When bis(cyclopentadienyl)ruthenium adsorbed on a full inhibitor layer of (dimethylamino)trimethylsilane (bound by SiMe3(NMe2) + H* → SiC3H9* + C2H7N; 2.8 per nm²) on amorphous SiO2 with 4.1 OH per nm² (1.45 nm² cell) is calculated with ωB97M-V//r²SCAN+rVV10 (remark: not checked against measurements; one patch of a glass that a learned potential made; the slab has a lower form), the molecular adsorption energy (negative if bound) is -0.65 eV.